First-principles data

We ran HISS on an N dangling bond (backed by two Si) near the interface of SiO2 on Si3N4 (model 2) (1.2 Å into the a-Si<sub>3</sub>N<sub>4</sub> from interface 2) (remark: one site in one model; the glass itself may hold the carrier; the same calculation in HSE06 missed its lab check) and found that its +1/0 trap level above the valence band edge of amorphous Si<sub>3</sub>N<sub>4</sub> is 0.48 eV.